Computed values

When the ligand transfer F* + Al(C2H5)3 → C2H5* + AlF(C2H5)2, which hands C2H5 to a top Al atom (originally bonded to 2 O and 2 F) on fluorinated α-phase Al2O3(0001) with 10.2 F per square nanometre (1.37 nm² surface cell) is calculated with rev-vdW-DF2//r2SCAN+rVV10 (remark: r2SCAN+rVV10 missed its lab check on barriers; a higher saddle may lie on the way; a more strongly bound state lies off this path; the starting site has a lower form), the Ea,overall (largest rise from any state to a later one, incl. desorption) is 0.92 eV. When N penetration into stepped Ir(211) (initial state: most stable surface site, final state: most stable subsurface site down to 2.15 Å, moving atom: the most weakly adsorbed of 7 N per cell (9.6 nm⁻²), others remain adsorbed) is calculated with BEEF-vdW on rescaled rev-vdW-DF2 geometries (remark: not checked against measurements; metastable, as a structure with two adatoms bonded lies lower), the overall classical barrier height (ZPE excluded) is 1.52 eV. We ran ωB97M-V//r2SCAN+rVV10 on the ligand transfer F* + Ga(CH3)3 → CH3* + GaF(CH3)2, which hands CH3 to a top Hf atom (originally bonded to 5 F and 1 O) on amorphous HfO2 surface with an F coverage of 6.7 nm⁻² (1.19 nm² surface cell) (remark: r2SCAN+rVV10 missed its lab check on barriers; a higher saddle may lie on the way; a lower path may exist; a more strongly bound state lies off this path; one patch of a glass that a learned potential made; the barrier may be largely the molecule's release from another site; the saddle may be that of another motion; the surface is metastable, as it has a lower form) and found that its Ea,overall (largest rise from any state to a later one, incl. desorption) is 1.91 eV. When the reaction O-SiH2I* + O → O-SiHI* + OH (hydrogen abstraction by a radical; following O-H* + SiH2I2 → O-SiH2I* + HI; the grafted Si is bonded to one O of the surface) on OH-terminated α-cristobalite SiO2(101) with 4.9 OH nm⁻² as single silanols (1.63 nm² supercell) is calculated with r2SCAN+rVV10 (remark: not checked against measurements; a spin crossing wasn't calculated; a structure isn't fully relaxed; no saddle was found), the overall ΔE‡ including the desorption step (greatest rise from any state to any that follows it) is 0.44 eV.